First-principles data

crystal	space group	system	functional	remark	result
amorphous InGaZnO_x (In/Ga/Zn molar ratio 4/2/3)	-	Zn atom (neighbours O at 1.90, 1.91, 2.07 and 2.42 Å; nearest metal Zn at 2.85 Å; 2.22 Å from the defect) at an O vacancy (charge +1; the missing O was bonded to 1 In, 1 Ga and 2 Zn; nearest metals Ga at 1.9 Å, Zn at 2.2 Å, Zn at 2.2 Å, In at 2.9 Å and Ga at 3.2 Å)	r2SCAN	a learned potential made the glass; this form is never the stable one in HSE06	s-orbital spin population in the atom's PAW sphere 0.010 electrons; l = 1 projected spin population in the atom's PAW augmentation sphere 0.019 electrons; l = 2 spin population in the atom's PAW augmentation sphere 0.009 electrons
SrTiO3 (perovskite, 8 f.u. cell, 7 Zr in place of Ti)	-	one quasi-random cell, stress-free, space group P-1, pseudocubic axes a ≤ b ≤ c, single domain at 0 K and fixed strain	LDA	the same calculation in r2SCAN+rVV10 missed its lab check; omits the quantum motion that keeps real SrTiO3 non-polar	directionally averaged static relative permittivity ε_r 55.2; static relative permittivity along the a axis 57.8; static relative permittivity along the b axis 57.1; static permittivity parallel to the c axis 50.7
amorphous Al2O3 film surface carrying 7.2 fluorine atoms per nm²	-	reaction Al* + F* + C2H6(g) → Al(C2H5)* + HF(g) at a top Al atom (originally bonded to 2 O and 2 F), 1.11 nm² cell	HSE06-D3(BJ)//r²SCAN+rVV10	not checked against measurements; one patch of a glass that a learned potential made; the surface is metastable, as it has a lower form	ligand uptake energy (negative = exothermic) 1.79 eV
4H-carborundum	-	complex formed by a C-site vacancy and substitutional Al on the Si site, 4H polytype, charge +1, on the C site with 4 Si at 1.89 Å and the Si site with 4 C at 1.88 to 1.89 Å, atom: Al with 3 C at 1.93 Å, part of the defect	PBEsol ΔSCF on r²SCAN geometries	such values missed their lab check, which had only other elements	Al 2p core-level shift with respect to Al_Si in the -1 charge state 1.52 eV
gaseous pyrrolidine	-	-	B2GP-PLYP-D3(BJ)//ωB97X-D3(BJ)	-	IP_vert 8.91 eV; adiabatic IE 7.85 eV
wurtzite GaN with 8.33% Be and 8.33% Sn on the cation sublattice	-	stress-free, one quasi-random Ga40Be4Sn4N48 cell	LDA	not checked against measurements	a-axis lattice parameter 3.152 angstrom; cell parameter c 5.133 angstrom
bixbyite In2O3	Ia-3	vacancy of O next to interstitial H, net spin 1 μB at charge +2 and 0 μB at charge +1, in a metastable form at charge +1	DD-r²SCAN	one charge is never the lowest (negative U); the pair isn't bound at some charges; from an extrapolated curve; such barriers missed their lab check, and real ones can be far lower	electron capture barrier E_b (classical, CCD, initial charge state q = +2) 0.01 eV; nonradiative electron capture barrier in the Marcus approximation, charge state +2 before capture 0.00 eV
gaseous tmeda	-	name: tetramethylethylenediamine	ωB97M-V//ωB97X-D3(BJ)	-	change in cation energy upon geometry optimization from the neutral structure -0.92 eV